Simulation summary

DFT-r2SCAN run on LiTl2IrO6 (space group C2/m) finished: dNN(Ir–O) = 1.93 Å, dNN(Li–O) = 2.07 Å, dNN(Tl–O) = 2.16 Å
DFT-HSE06 run on ScB12C2 (space group Imma) finished: largest sphere-integrated Sc moment magnitude = 0.34 Bohr magnetons
r2SCAN+U run on FeCrIrO6 (space group P-31c) finished: E_form = -1.45 eV/atom
DFT-r2SCAN run on Y7In (space group Fm-3m) finished: D(EF) = 0.62 per eV per atom
DFT-r2SCAN run on tetragonal Sr2Pd4PtGe3 (space group P-4m2) finished: color coordinate L* = 81, colour parameter a* = -4, colour coordinate b* = 10, CIELAB chroma = 10
r2SCAN+rVV10 run on tetragonal Sr8Sb5S (space group I-4) finished: D(EF) = 0.52 per eV per atom
r2SCAN+rVV10 shifted to the HSE06 gap run on trigonal calcium bisulfide (space group P-3m1) finished: energy at which direct absorption first reaches 1 per micrometre = 5.08 eV, computed absorption onset energy minus bandgap = 0.54 eV, energy at which direct absorption first reaches 10 per micrometre = 5.32 eV, α at 589 nm (direct transitions only) = 0.00 per μm, ideal solar cell efficiency for a 0.5 μm thick absorber with direct absorption only = 0.0 %
r2SCAN+rVV10 run on monoclinic RbPb2YCl8 (space group P2/m) finished: average QTAIM charge of Rb = 0.86 e, average QTAIM charge of Pb = 1.37 e, average QTAIM charge of Y = 2.19 e, average QTAIM charge of Cl = -0.72 e
r2SCAN + SOC run on triclinic BaCoRhO6 (space group P1) finished: μ_orb of Co (spins ∥ [0.74 −0.75 1]) = 0.028 Bohr magnetons, μ_orb of Rh (spins ∥ [0.74 −0.75 1]) = 0.010 Bohr magnetons, μ_orb of Co (spins ∥ [1 −0.96 −0.56]) = 0.029 Bohr magnetons, μ_orb of Rh (spins ∥ [1 −0.96 −0.56]) = 0.018 Bohr magnetons
DFT-r2SCAN run on stillwellite-type strontium boroarsenate finished: Bader volume averaged over Sr sites = 16.7 Å^3, Bader volume averaged over B sites = 1.2 Å^3, Bader volume averaged over As sites = 7.8 Å^3, Bader volume averaged over O sites = 14.8 Å^3
DFT-r2SCAN run on Er3Pt2Ga9 (space group Immm) finished: average QTAIM charge of Er = 1.58 e, average QTAIM charge of Pt = -1.46 e, average QTAIM charge of Ga = -0.20 e
r2SCAN+U run on monoclinic zinc manganite (space group Cm) finished: effective mass of electrons along the crystallographic b axis = 0.99 m_e, electron mass in a direction 14° away from the perpendicular to the b–c plane = 1.7 m_e, electron effective mass me* at 14° from c = 3.3 m_e
DFT-r2SCAN run on monoclinic LaAu11Sn (space group C2/m) finished: N_5d(EF) of La in states/(eV·La atom) = 0.57, N_4f(EF) of La in states/(eV·La atom) = 0.10, N_5d(EF) of Au in states/(eV·Au atom) = 0.074, N_5s(EF) of Sn in states/(eV·Sn atom) = 0.15, N_5p(EF) of Sn in states/(eV·Sn atom) = 0.34
DFT-r2SCAN run on orthorhombic Rh3AuZn4 (space group Pmmm) finished: ħω_p (intraband, unscreened) = 5.23 eV, unscreened plasma energy (minimum over polarisation directions) = 5.03 eV, plasmonic quality factor −ε1/ε2 at 633 nm = 0.12, fraction of incident sunlight absorbed by an opaque specimen = 40 %, daylight transmission at 10 nm thickness = 24 %, mean ε2 over 800–2500 nm (interband only, no Drude term) = 26
DFT-r2SCAN run on LaNiIrSnP (space group P4/nmm) finished: lanthanum 5d occupation number per atom = 2.3, lanthanum 5d band centre (filled states only, Fermi level at zero) = -3.02 eV, lanthanum 4f occupation number per atom = 0.2, lanthanum 4f band centre (filled states only, Fermi level at zero) = -2.05 eV, nickel 3d occupation number per atom = 8.8, nickel 3d band centre (filled states only, Fermi level at zero) = -2.32 eV
r2SCAN+rVV10 run on monoclinic TlZnGaBr4 (space group P21/m) finished: Bader volume averaged over Tl sites = 31.8 Å^3, Bader volume averaged over Zn sites = 13.0 Å^3, Bader volume averaged over Ga sites = 24.4 Å^3, Bader volume averaged over Br sites = 36.4 Å^3
r2SCAN+rVV10 run on Rb3Y2PaS6 (space group C2/m) finished: Bader volume averaged over Rb sites = 27.0 Å^3, Bader volume averaged over Y sites = 15.1 Å^3, Bader volume averaged over Pa sites = 21.0 Å^3, Bader volume averaged over S sites = 32.1 Å^3
DFT-r2SCAN run on rhombohedral La2TaIr3 (space group R-3m) finished: dNN(Ta–Ir) = 2.65 Å, dNN(La–Ir) = 3.06 Å
DFT-r2SCAN run on tetragonal Ba2Pt3InGa4 (space group P-4m2) finished: average QTAIM charge of Ba = 1.28 e, average QTAIM charge of Pt = -1.26 e, average QTAIM charge of In = 0.10 e, average QTAIM charge of Ga = 0.28 e
DFT-r2SCAN run on tetragonal LaIrPdGe2 (space group I-4m2) finished: dNN(Ir–Ge) = 2.50 Å, dNN(Pd–Ge) = 2.50 Å, dNN(La–Ge) = 3.31 Å
DFT-r2SCAN run on hexagonal BaSrPt8B2 (space group P6/mmm) finished: second-order elastic constant C11 = 215 GPa, second-order elastic constant C12 = 138 GPa, second-order elastic constant C13 = 127 GPa, second-order elastic constant C33 = 297 GPa, second-order elastic constant C44 = 53.3 GPa
r2SCAN+rVV10 run on monoclinic CaGeTe2 (space group Pm) finished: electron effective mass for density of states calculations = 0.94 m_e, conduction-band effective DOS at 300 K = 2.3e+19 per cm³, energy offset of the second conduction band from the first = 0.34 eV, hole effective mass = 0.51 m_e, hole density-of-states effective mass = 1.2 m_e, 300 K effective density of valence-band states NV = 3.1e+19 per cm³
DFT-r2SCAN run on cubic BaGd2O4 (space group Fd-3m) finished: VB1–VB2 splitting in the spin channel of the VBM = 0.30 eV
DFT-r2SCAN run on monoclinic Zn3Al (space group C2/m) finished: E_form = 0.04 eV/atom
DFT-r2SCAN run on triclinic Pd4Au2Sn (space group P1), 119Sn Mössbauer parameters finished: site-averaged isomer shift δIS (CaSnO3 or SnO2 reference) = 1.67 mm/s
DFT-r2SCAN run on hexagonal thallous phosphate (space group P63) finished: energy offset between the first and second valence bands = 0.00 eV
DFT-r2SCAN run on monoclinic Li2RhCl6 (space group P21/c) finished: effective mass of electrons along the crystallographic b axis = 13 m_e, electron mass in a direction 24° away from the perpendicular to the b–c plane = 18 m_e
r2SCAN+U run on monoclinic Ca2CrO4 (space group C2) finished: average QTAIM charge of Ca = 1.59 e, average QTAIM charge of Cr = 2.08 e, average QTAIM charge of O = -1.31 e
DFT-r2SCAN run on SrHgF4 (space group P4/mmm) finished: average volume per atom = 15.2 Å³ per atom
DFT-r2SCAN run on orthorhombic Rh2CuB (space group Cmcm) finished: rhodium 4d occupation number per atom = 8.2, rhodium 4d band centre (filled states only, Fermi level at zero) = -2.96 eV, copper 3d occupation number per atom = 9.7, copper 3d band centre (filled states only, Fermi level at zero) = -2.46 eV, boron 2p occupation number per atom = 2.3, boron 2p band centre (filled states only, Fermi level at zero) = -4.64 eV
r2SCAN+rVV10 run on triclinic C12H11Cl2HgNOS (space group P-1) finished: E_form = -0.10 eV/atom
DFT-r2SCAN run on FeNi6Sn (space group P-6m2) finished: site-resolved magnetic moment (Fe) = 3.29 Bohr magnetons